Within DFT-HSE06, a Te atom occupying an As lattice site in cubic Al₈SbAs₇ [F-43m] (ordered alloy, Wyckoff 24g, coordinated by 4 Al at an average 2.47 Å, chemical potentials set to the elemental phases (all Δμ = 0)) (remark: not checked against measurements) is found to have a defect formation enthalpy with the Fermi energy at midgap of 0.31 eV, a stable charge state q at midgap E_F of 1 e and a formation energy at the VBM for charge state +1 of -0.53 eV.

Within r2SCAN+rVV10 with HSE06 band edges, Al on Pb's site in rock-salt PbSe [Fm-3m] (with the pure elements as reservoirs) (remark: not checked against measurements) is found to have a defect formation enthalpy with the Fermi energy at midgap of 0.03 eV and a stable charge state q at midgap E_F of 1 e.

P on Ti's site in rhombohedral BaTiO3 [R3m] (with the pure elements as reservoirs) was studied in DFT-HSE06 (remark: a hybrid suits this metal reservoir poorly; not checked against measurements), where its defect formation enthalpy with the Fermi energy at midgap equals 2.67 eV, its stable charge state q at midgap E_F equals 1 e and its formation energy at the VBM for charge state +1 equals 0.60 eV.

Within DFT-HSE06, interstitial As in GaAlSb2 [P-4m2] (an ordered alloy, with the pure elements as reservoirs) (remark: a lower state may be missing; not checked against measurements) is found to have a defect formation enthalpy with the Fermi energy at midgap of 2.55 eV, a stable charge state q at midgap E_F of -1 e, a formation energy at the VBM for charge state +1 of 2.04 eV and a formation energy at the VBM for charge state -1 of 3.09 eV.

A Si atom occupying a Se lattice site in cubic MgZn₇Se₈ [F-43m] (ordered alloy, 16e site, CN = 4 (Zn), mean bond 2.47 Å, μ_i set to the pure elemental phases) was studied in r2SCAN with HSE06 band edges + a polaron self-interaction correction (remark: not checked against measurements), where its defect formation enthalpy with the Fermi energy at midgap equals 4.33 eV and its stable charge state q at midgap E_F equals -1 e.

Within rev-vdW-DF2 with HSE06 band edges, H on As's site in luzonite Ga3AlAs4 [P-43m] (an ordered alloy, with the pure elements as reservoirs) (remark: not checked against measurements) is found to have a defect formation enthalpy with the Fermi energy at midgap of 2.78 eV and a stable charge state q at midgap E_F of 0.00 e.

A Hf atom occupying a Sb lattice site in monoclinic BiSbTe₃ [P2/m] (atomically ordered alloy, each species in equilibrium with its pure elemental phase) was studied in rev-vdW-DF2 with HSE06 band edges (remark: an unsure finite-size correction; not checked against measurements), where its defect formation enthalpy with the Fermi energy at midgap equals -1.53 eV and its stable charge state q at midgap E_F equals 1 e.

A Pb atom occupying a Zn lattice site in sphalerite zinc telluride (μ_i = μ_i(pure element) for every species) was studied in DFT-HSE06 (remark: not checked against measurements), where its defect formation enthalpy with the Fermi energy at midgap equals 1.90 eV, its stable charge state q at midgap E_F equals 0.00 e, its formation energy at the VBM for charge state +2 equals 1.08 eV, its formation energy at the VBM for charge state +1 equals 1.25 eV and its formation energy at the VBM for charge state 0 equals 1.90 eV.

Within DFT-HSE06, a Cr interstitial in wurtzite beryllia [P6₃mc] (μ_i = μ_i(pure element) for every species) (remark: a lower state may be missing; a hybrid suits this metal reservoir poorly; not checked against measurements) is found to have a defect formation enthalpy with the Fermi energy at midgap of 9.14 eV, a stable charge state q at midgap E_F of 2 e, a formation energy at the VBM for charge state +3 of -4.19 eV, a formation energy at the VBM for charge state +2 of -0.42 eV, a formation energy at the VBM for charge state +1 of 4.73 eV and a formation energy at the VBM for charge state -3 of 35.43 eV.

Within r2SCAN+rVV10 with HSE06 band edges, a Si interstitial in stibnite antimony sulfide (μ_i = μ_i(pure element) for every species) (remark: a lower state may be missing; not checked against measurements) is found to have a defect formation enthalpy with the Fermi energy at midgap of -0.23 eV and a stable charge state q at midgap E_F of 2 e.

An Au interstitial in Y₃Al₅O₁₂ garnet (μ_i = μ_i(pure element) for every species) was studied in DFT-HSE06 (remark: a lower state may be missing; not checked against measurements), where its defect formation enthalpy with the Fermi energy at midgap equals 6.44 eV, its stable charge state q at midgap E_F equals 1 e, its formation energy at the VBM for charge state +3 equals -0.05 eV, its formation energy at the VBM for charge state +1 equals 3.29 eV and its formation energy at the VBM for charge state -1 equals 12.41 eV.

A Nb atom occupying an Y lattice site in rhombohedral yttrium oxyfluoride [R-3m] (μ_i = μ_i(pure element) for every species) was studied in r2SCAN with HSE06 band edges (remark: not checked against measurements), where its defect formation enthalpy with the Fermi energy at midgap equals 3.60 eV and its stable charge state q at midgap E_F equals 2 e.

Within rev-vdW-DF2 with HSE06 band edges, interstitial W in InAl3As4 [P-43m] (an ordered alloy, with the pure elements as reservoirs) (remark: a lower state may be missing; not checked against measurements) is found to have a defect formation enthalpy with the Fermi energy at midgap of 4.65 eV and a stable charge state q at midgap E_F of 0.00 e.

Rh on Mg's site in MgZn3Se4 [P-43m] (an ordered alloy, with the pure elements as reservoirs) was studied in DFT-HSE06 (remark: a hybrid suits this metal reservoir poorly; not checked against measurements), where its defect formation enthalpy with the Fermi energy at midgap equals 2.96 eV, its stable charge state q at midgap E_F equals 0.00 e, its formation energy at the VBM for charge state +2 equals 2.44 eV, its formation energy at the VBM for charge state +1 equals 2.51 eV, its formation energy at the VBM for charge state 0 equals 2.96 eV and its formation energy at the VBM for charge state -1 equals 5.03 eV.

A Mn atom occupying a Mg lattice site in orthorhombic MgZnO₂ [Pmc2₁] (atomically ordered alloy, each species in equilibrium with its pure elemental phase) was studied in DFT-HSE06 (remark: a hybrid suits this metal reservoir poorly; not checked against measurements), where its defect formation enthalpy with the Fermi energy at midgap equals 1.20 eV, its stable charge state q at midgap E_F equals 0.00 e, its formation energy at the VBM for charge state +2 equals -1.05 eV, its formation energy at the VBM for charge state +1 equals -0.47 eV and its formation energy at the VBM for charge state 0 equals 1.20 eV.

Within DFT-HSE06, a Zn atom occupying a Dy lattice site in cubic dysprosia (substitutional 8a site bonded to 6 O, mean bond length at the site 2.28 Å, atoms exchanged with the pure elemental phases) (remark: a lower state may be missing; the guest's 4f shell is frozen; not checked against measurements) is found to have a defect formation enthalpy with the Fermi energy at midgap of 6.53 eV, a stable charge state q at midgap E_F of -1 e and a formation energy at the VBM for charge state -1 of 9.26 eV.

Interstitial Ru in Ga3AlP4 [P-43m] (an ordered alloy, with the pure elements as reservoirs) was studied in r2SCAN with HSE06 band edges (remark: a lower state may be missing; not checked against measurements), where its defect formation enthalpy with the Fermi energy at midgap equals 2.85 eV and its stable charge state q at midgap E_F equals 0.00 e.

Within r2SCAN+rVV10 with HSE06 band edges, interstitial Ni in MgZnSe2 [P-4m2] (an ordered alloy, with the pure elements as reservoirs) (remark: a lower state may be missing; not checked against measurements) is found to have a defect formation enthalpy with the Fermi energy at midgap of 1.69 eV and a stable charge state q at midgap E_F of 1 e.

Within DFT-HSE06, an Ag atom occupying a Pb lattice site in tetragonal PTO [P4mm] (μ_i = μ_i(pure element) for every species) (remark: not checked against measurements) is found to have a defect formation enthalpy with the Fermi energy at midgap of 1.82 eV, a stable charge state q at midgap E_F of -1 e and a formation energy at the VBM for charge state -1 of 3.38 eV.

Within r2SCAN with HSE06 band edges, In on La's site in cubic La2O3 [Ia-3] (on the 8a site with 6 O neighbours at a mean 2.45 Å, with the pure elements as reservoirs) (remark: not checked against measurements) is found to have a defect formation enthalpy with the Fermi energy at midgap of 5.42 eV and a stable charge state q at midgap E_F of 0.00 e.

Within rev-vdW-DF2 with HSE06 band edges, a Co interstitial in cubic GaAl₃P₄ [P-43m] (atomically ordered alloy, each species in equilibrium with its pure elemental phase) (remark: a lower state may be missing; not checked against measurements) is found to have a defect formation enthalpy with the Fermi energy at midgap of 1.91 eV and a stable charge state q at midgap E_F of 1 e.

Within DFT-HSE06, an As atom occupying a Pb lattice site in rock-salt lead(II) sulfide (μ_i = μ_i(pure element) for every species) (remark: not checked against measurements) is found to have a defect formation enthalpy with the Fermi energy at midgap of 1.40 eV, a stable charge state q at midgap E_F of 1 e and a formation energy at the VBM for charge state +1 of 1.00 eV.

Within DFT-HSE06, a Cl interstitial in zircon-type ZrSiO₄ (μ_i = μ_i(pure element) for every species) (remark: a lower state may be missing; not checked against measurements) is found to have a defect formation enthalpy with the Fermi energy at midgap of 5.56 eV, a stable charge state q at midgap E_F of -1 e, a formation energy at the VBM for charge state +4 of -0.21 eV, a formation energy at the VBM for charge state +3 of 0.26 eV, a formation energy at the VBM for charge state +1 of 3.59 eV and a formation energy at the VBM for charge state -1 of 8.79 eV.

Pd on Cd's site in zinc-blende CdS [F-43m] (with the pure elements as reservoirs) was studied in rev-vdW-DF2 with HSE06 band edges (remark: not checked against measurements), where its defect formation enthalpy with the Fermi energy at midgap equals 2.40 eV and its stable charge state q at midgap E_F equals 0.00 e.